Simulation summary

* AlAuZr2 (space group P4/mmm, no. 123): r2SCAN Re(ε) at 633 nm -1.5, ε″(633 nm) 21
* AlCu3 (space group P4/mmm, no. 123): r2SCAN Re(ε) at 633 nm -14, ε″(633 nm) 5.9
* WNb4Ta5 (space group P4/mmm, no. 123): r2SCAN Re(ε) at 633 nm -2.5, ε″(633 nm) 13
* NiGaGe (space group R-3m): r2SCAN Re(ε) at 633 nm 2.1, ε″(633 nm) 12
* Au2RhMg8 (space group C2/m, no. 12): r2SCAN Re(ε) at 633 nm -9.0, ε″(633 nm) 15
* RuNiCaB2 (space group I-4m2, no. 119): r2SCAN Re(ε) at 633 nm 0.75, ε″(633 nm) 15
* Co4GdB (space group P6/mmm, no. 191): r2SCAN Re(ε) at 633 nm -2.4, ε″(633 nm) 24
* Co3SmB2 (space group P6/mmm, no. 191): r2SCAN Re(ε) at 633 nm 0.77, ε″(633 nm) 22